IrPt$_3$Si$_4$ (space group Pm), -2.25% (001) biaxial strain by PBE -> lattice constant a 5.416 Å, lattice constant b 3.536 Å, lattice constant c 6.146 Å, density 12.55 g/cm³, mean distance to the nearest neighbour 2.415 Å, shortest distance from Ir to its first shell of neighbours 2.409 Å